Computed values

An In atom (bonded to 5 O; 3.80 Å from the defect) at an O vacancy holding one H (charge -1; as H on metal; the missing O was bonded to 1 In, 1 Ga and 2 Zn; nearest metals Ga at 1.9 Å, In at 2.2 Å, Zn at 2.2 Å, Zn at 2.7 Å and Zn at 3.6 Å) in amorphous InGaZnO4 quenched at 270 K/ps was studied in DFT-r2SCAN (remark: not checked against measurements; a learned potential made the glass; it may ionize in a larger cell; metals trap two of the electrons, and in HSE06 such forms are almost never as stable as charge +1; without the cell's charged background, about 0.2 eV higher per unit of positive charge; with the core hole its sign may differ), where its ΔEB(In 1s, initial state) with respect to the pristine-film In average equals 0.21 eV and its initial-state In 1s core-level binding energy shift relative to the same atom in the defect-free structure equals 0.15 eV.